DFT results

Y₆Zn₂₃ [Fm3̄m, cubic], (100)-oriented surface, 4 Zn termination above Y by DFT (r2SCAN) → work function 4.01 eV
Y₂Rh₂CuSi₃ [Amm2, orthorhombic], (011)-oriented surface, Y termination above Rh, Si and Si by DFT (r2SCAN) → work function 3.35 eV